Simulation summary

formula	symmetry	method	remark	result
Na2BiInSe4	P2/m	HSE12s	-	mean electron mass 0.20 electron masses
La2NiPdMn2Ge4	C222	GGA-PBEsol	-	calculated band gap 0.0 eV
CdGa2SnO6	P-3m1	r²SCAN+D3(BJ)	-	lowest optical phonon at the zone centre (negative if imaginary) 55.15 cm⁻¹
AgAuZnCl4	I-4	GGA-PBEsol	-	energy of formation -0.6 eV per atom
ordered Cs0.5Rb1.5KTlTe2	Pm	GGA-PBEsol	-	energy of formation -0.8 eV per atom
Ba2ZnO2I2	C2/m	r²SCAN	doubtful: two programs disagree under PBEsol	density 5.299 g/cm³; mean distance to the nearest neighbour 2.511 Å; lattice constant c 8.718 Å
BaCa2SrTaNbO9	P3m1	MACE-MPA-0 (machine-learned potential)	-	volume 16 Å³ per atom
Y4SeS3Cl4	Fmm2	MACE-MPA-0+D3(BJ) (machine-learned potential)	-	shear modulus (Hill average) 15.71 GPa; Young's modulus (Hill average) 39.48 GPa; highest zone-centre vibration of the computed cell 332.9 cm⁻¹; energy of mixing from YSCl and YSeCl in the Pmmn structure 2.852 meV/atom; Poisson's ratio (Hill average) 0.256